DFT results

Within ωB97M-V/SMD//B3LYP-D4 with no outer waters, [Fe(C₂H₃N₃)₂(OH)(H₂O)₃]2+ in water (octahedral, sextet, ligand bound by 2 ring N, protonated at ring N ×2; ligand, in any protonation state: 1,2,4-triazole) is found to have a lowest Wiberg bond order from Fe to the ligand's ring N of 0.26, a highest Wiberg bond order from Fe to the ligand's ring N of 0.27, a Wiberg bond order from Fe to hydroxide of 0.68, a lowest Wiberg bond order from Fe to water of 0.16 and a highest Wiberg bond order from Fe to water of 0.20.